First-principles data

formula	space group	case	functional	remark	shortest Ba nearest-neighbour distance [Å]
tetragonal barium peroxide	#139	(001) in-plane biaxial strain of -2.4%	PBEsol	doubtful	2.679